crystal; space group; method; remark; compression modulus [GPa]
LaYO3 (lanthanum yttrium oxide); C2/m, no. 12; HISS; -; 138
KNaHg2Br6; R-3, no. 148; DFT-PBEsol; -; 11
CdBeHg2Te4; I-42m; DFT-r2SCAN; -; 45
Mg2CdZnO4; P3m1, no. 156; MACE-MPA-0 (machine-learned potential); -; 106
Zn3CoTe4O12; P-1, no. 2; DFT-HSE06; -; 77
Sr3PSb; Pmmn, no. 59; DFT-r2SCAN; -; 37
Ti2NiPd; Cmmm, no. 65; DFT-r2SCAN; -; 168
Ni6Zn2Ge; P-62m; DFT-PBEsol; -; 191
K3Rb2AuO2Te; P-4m2, no. 115; DFT-r2SCAN; -; 24
LiZn2GaSe4; I-42m, no. 121; DFT-PBEsol; -; 52
Cr5MnRh6; Cmmm, no. 65; DFT-PBEsol; "not the ground state; doubtful"; 207
Pd2Si (palladium silicide); P4/nmm, no. 129; DFT-PBEsol; -; 191
Ta5VCo10; Immm, no. 71; PET-OMat-S (machine-learned potential); -; 225
Pb2Ta15O32; R-3, no. 148; MACE-MPA-0 (machine-learned potential); doubtful: the cell is unstable against strain in DFT; 120
PtNi2Si4; R-3m, no. 166; DFT-PBEsol; -; 180
Co3Ni2Si5; P4/mmm; DFT-PBEsol; -; 218